Computed values

According to r2SCAN, Sr2GaSi3 (Pmm2) has a R(450 nm) of 37 %, a R(550 nm) of 28 %, a R(633 nm) of 27 % and a R(650 nm) of 31 %.